Simulation summary

When an H atom (neighbours In at 2.01 Å (which has 4 O), In at 2.06 Å (5 O); nearest O at 2.57 and 2.58 Å) at an O vacancy holding one H (charge -1; as H on metal; the missing O was bonded to 3 In; nearest metals In at 1.7 Å, In at 2.0 Å, In at 2.3 Å, In at 2.9 Å and Zn at 3.4 Å) in amorphous In-Zn-O with In:Zn = 5:1 is calculated with r²SCAN (remark: such values missed their lab check, which had only other elements; a learned potential made the glass; the structure isn't a minimum in HSE06; it may ionize in a larger cell; metals trap two of the electrons, and in HSE06 such forms are almost never as stable as charge +1), the quadrupole coupling C_Q of ²H is 0.023 MHz and the field-gradient asymmetry η is 0.76. We ran HSE06 on r2SCAN geometries on an H atom (neighbours Ga at 1.58 Å (which has 3 O), Zn at 1.89 Å (3 O); nearest O at 2.60 and 2.63 Å) at an O vacancy holding one H (charge -1; as H on metal; the missing O was bonded to 2 Ga and 1 Zn; nearest metals Zn at 1.8 Å, Ga at 1.9 Å, Ga at 2.1 Å, Zn at 2.7 Å and Ga at 3.4 Å) in amorphous Ga-Zn-O with Ga:Zn = 1:2 (remark: such values missed their lab check, which had only other elements; a learned potential made the glass; metals trap two of the electrons, and in HSE06 such forms are almost never as stable as charge +1) and found that its quadrupole coupling C_Q of ²H is 0.077 MHz and its field-gradient asymmetry η is 0.20. We ran LAK on r2SCAN geometries on an H atom (neighbours Zn at 1.63 Å (which has 3 O), Ga at 1.79 Å (4 O); nearest O at 2.47 and 2.49 Å) at interstitial H (charge -1; as H on metal; nearest metals Zn at 1.6 Å, Ga at 1.8 Å, In at 3.1 Å, In at 3.3 Å and In at 3.3 Å) in non-crystalline In–Ga–Zn oxide with [In]:[Ga]:[Zn] = 3:1:1 (remark: such values missed their lab check, which had only other elements; a learned potential made the glass; usually not the lowest form at this charge) and found that its quadrupole coupling C_Q of ²H is 0.068 MHz and its field-gradient asymmetry η is 0.31. When an H atom (of a hydroxyl; nearest O at 1.012 and 1.54 Å; its O has Ga at 1.85 Å (which has 4 O), Zn at 1.93 Å (4 O)) at interstitial H (charge -1; as a hydroxyl; nearest metals Ga at 2.2 Å, Ga at 2.5 Å, Zn at 2.6 Å, Zn at 2.6 Å and Zn at 2.9 Å) in amorphous Ga-Zn-O with Ga:Zn = 1:5 is calculated with HSE06 on r2SCAN geometries (remark: such values missed their lab check, which had only other elements; a learned potential made the glass; it may ionize in a larger cell; metals trap two of the electrons, and in HSE06 such forms are almost never as stable as charge +1), the quadrupole coupling C_Q of ²H is 0.167 MHz and the field-gradient asymmetry η is 0.10. When an H atom (neighbours In at 1.93 Å (which has 5 O), In at 1.94 Å (4 O); nearest O at 2.42 and 2.58 Å) at interstitial H (charge -1; as H on metal; nearest metals In at 1.9 Å, In at 1.9 Å, Ga at 2.3 Å, In at 3.2 Å and Ga at 3.3 Å) in amorphous In-Ga-O with In:Ga = 2:1 is calculated with r²SCAN (remark: such values missed their lab check, which had only other elements; a learned potential made the glass; usually not the lowest form at this charge), the quadrupole coupling C_Q of ²H is 0.056 MHz and the field-gradient asymmetry η is 0.30. When an H atom (neighbours Zn at 1.65 Å (which has 4 O), Zn at 1.82 Å (4 O); nearest O at 2.68 and 2.72 Å) at interstitial H (charge -1; as H on metal; nearest metals Zn at 1.7 Å, Zn at 1.8 Å, Ga at 3.0 Å, Ga at 3.1 Å and Ga at 3.1 Å) in amorphous Ga-Zn-O with Ga:Zn = 1:1 is calculated with r²SCAN (remark: such values missed their lab check, which had only other elements; a learned potential made the glass; usually not the lowest form at this charge), the quadrupole coupling C_Q of ²H is 0.066 MHz and the field-gradient asymmetry η is 0.10. When an H atom (neighbours Zn at 1.76 Å (which has 3 O), In at 2.02 Å (5 O), In at 2.37 Å (5 O); nearest O at 2.66 and 2.77 Å) at an O vacancy holding two H (charge +2; as one H on metal and a hydroxyl; the missing O was bonded to 2 In and 2 Zn; nearest metals Zn at 1.9 Å, In at 2.2 Å, In at 2.5 Å, Zn at 2.6 Å and Ga at 3.3 Å) in non-crystalline In–Ga–Zn oxide with [In]:[Ga]:[Zn] = 1:1:2 is calculated with HSE06 on r2SCAN geometries (remark: such values missed their lab check, which had only other elements; a learned potential made the glass), the quadrupole coupling C_Q of ²H is 0.039 MHz and the field-gradient asymmetry η is 0.19. When an H atom (of a hydroxyl; nearest O at 1.001 and 1.63 Å; its O has Ga at 1.86 Å (which has 4 O), Ga at 1.89 Å (4 O)) at an O vacancy holding two H (charge +2; as one H on metal and a hydroxyl; the missing O was bonded to 3 Ga; nearest metals Ga at 1.6 Å, Ga at 2.6 Å, Ga at 3.0 Å, Ga at 3.3 Å and Ga at 3.3 Å) in amorphous Ga-Zn-O with Ga:Zn = 5:1 is calculated with LAK on r2SCAN geometries (remark: such values missed their lab check, which had only other elements; a learned potential made the glass), the quadrupole coupling C_Q of ²H is 0.191 MHz and the field-gradient asymmetry η is 0.07. We ran r²SCAN on an H atom (neighbours Zn at 1.85 Å (which has 3 O), Zn at 1.88 Å (3 O), In at 2.04 Å (5 O); nearest O at 2.93 and 2.98 Å) at an O vacancy holding one H (charge +1; as H on metal; the missing O was bonded to 1 In and 2 Zn; nearest metals Zn at 1.9 Å, Zn at 2.0 Å, In at 2.1 Å, In at 3.3 Å and Ga at 3.4 Å) in amorphous In-Ga-Zn oxide (In:Ga:Zn = 3:1:2) (remark: such values missed their lab check, which had only other elements; a learned potential made the glass) and found that its quadrupole coupling C_Q of ²H is -0.030 MHz and its field-gradient asymmetry η is 0.50. We ran HSE06 on r2SCAN geometries on an H atom (neighbours In at 1.87 Å (which has 5 O), In at 2.20 Å (5 O); nearest O at 2.52 and 2.65 Å) at interstitial H (charge -1; as H on metal; nearest metals In at 1.9 Å, In at 2.2 Å, Ga at 2.9 Å, Zn at 2.9 Å and In at 3.1 Å) in non-crystalline In–Ga–Zn oxide with [In]:[Ga]:[Zn] = 10:1:1 (remark: such values missed their lab check, which had only other elements; a learned potential made the glass; usually not the lowest form at this charge) and found that its quadrupole coupling C_Q of ²H is 0.031 MHz and its field-gradient asymmetry η is 0.78. When an H atom (of a hydroxyl; nearest O at 0.966 and 2.41 Å; its O has Ga at 1.98 Å (which has 5 O), In at 2.29 Å (6 O)) at interstitial H (charge -1; as a hydroxyl; nearest metals Ga at 2.4 Å, Ga at 2.4 Å, Ga at 2.5 Å, In at 2.6 Å and Ga at 2.8 Å) in non-crystalline In–Ga–Zn oxide with [In]:[Ga]:[Zn] = 1:4:1 is calculated with HSE06 on r2SCAN geometries (remark: such values missed their lab check, which had only other elements; a learned potential made the glass; metals trap two of the electrons, and in HSE06 such forms are almost never as stable as charge +1; includes a lasting rearrangement of the glass), the quadrupole coupling C_Q of ²H is 0.305 MHz and the field-gradient asymmetry η is 0.05. We ran HSE06 on r2SCAN geometries on an H atom (neighbours Ga at 1.57 Å (which has 3 O), Zn at 1.93 Å (4 O); nearest O at 2.50 and 2.62 Å; H at 2.03 Å) at an O vacancy holding two H (charge 0; as two H on metals; the missing O was bonded to 2 Ga and 2 Zn; nearest metals Zn at 1.9 Å, Ga at 2.0 Å, Ga at 2.1 Å, Zn at 2.4 Å and Zn at 3.4 Å) in amorphous In-Ga-Zn oxide (In:Ga:Zn = 1:3:2) (remark: such values missed their lab check, which had only other elements; a learned potential made the glass) and found that its quadrupole coupling C_Q of ²H is 0.089 MHz and its field-gradient asymmetry η is 0.10. When an H atom (neighbours In at 1.89 Å (which has 5 O), In at 1.95 Å (5 O); nearest O at 2.60 and 2.69 Å) at an O vacancy holding one H (charge -1; as H on metal; the missing O was bonded to 2 In and 1 Ga; nearest metals In at 1.9 Å, In at 2.1 Å, Ga at 2.4 Å, Ga at 3.3 Å and Ga at 3.4 Å) in amorphous In-Ga-Zn oxide (In:Ga:Zn = 3:2:1) is calculated with r²SCAN (remark: such values missed their lab check, which had only other elements; a learned potential made the glass; it may ionize in a larger cell; metals trap two of the electrons, and in HSE06 such forms are almost never as stable as charge +1), the quadrupole coupling C_Q of ²H is 0.061 MHz and the field-gradient asymmetry η is 0.15. When an H atom (neighbours In at 1.77 Å (which has 4 O); nearest O at 2.61 and 2.74 Å) at an O vacancy holding two H (charge 0; as two H on metals; the missing O was bonded to 1 In and 2 Zn; nearest metals Zn at 1.9 Å, In at 2.1 Å, Zn at 2.1 Å, Zn at 2.8 Å and Zn at 3.0 Å) in non-crystalline In–Ga–Zn oxide with [In]:[Ga]:[Zn] = 5:1:6 is calculated with r²SCAN (remark: such values missed their lab check, which had only other elements; a learned potential made the glass; includes a lasting rearrangement of the glass), the quadrupole coupling C_Q of ²H is 0.051 MHz and the field-gradient asymmetry η is 0.04. When an H atom (of a hydroxyl; nearest O at 0.987 and 2.39 Å; its O has In at 2.23 Å (which has 5 O), In at 2.24 Å (6 O), In at 2.27 Å (6 O); H at 1.62 Å) at two interstitial H from a split H2 (charge 0; as one H on metal and a hydroxyl; the metals nearest to either H are In at 1.8 Å, In at 2.6 Å, In at 2.6 Å, In at 2.6 Å and In at 2.7 Å) in non-crystalline In–Ga–Zn oxide with [In]:[Ga]:[Zn] = 4:1:1 is calculated with r²SCAN (remark: such values missed their lab check, which had only other elements; a learned potential made the glass), the quadrupole coupling C_Q of ²H is 0.239 MHz and the field-gradient asymmetry η is 0.05. When an H atom (neighbours Zn at 1.62 Å (which has 3 O), In at 2.09 Å (5 O); nearest O at 2.58 and 2.62 Å) at an O vacancy holding one H (charge -1; as H on metal; the missing O was bonded to 3 In and 1 Zn; nearest metals In at 2.0 Å, In at 2.0 Å, Zn at 2.3 Å, In at 2.5 Å and In at 3.7 Å) in non-crystalline In–Ga–Zn oxide with [In]:[Ga]:[Zn] = 5:1:3 is calculated with LAK on r2SCAN geometries (remark: such values missed their lab check, which had only other elements; a learned potential made the glass; it may ionize in a larger cell; metals trap two of the electrons, and in HSE06 such forms are almost never as stable as charge +1), the quadrupole coupling C_Q of ²H is 0.046 MHz and the field-gradient asymmetry η is 0.51.